First-principles data

Compound  Space group  Case  Theory  Ag–Te nearest-neighbour bond length for charge -2 [Å]  Ag off-site displacement, q = -2 [Å]
2H-MoTe2  P63/mmc  Ag on Mo's site  r2SCAN+rVV10  2.65  0.71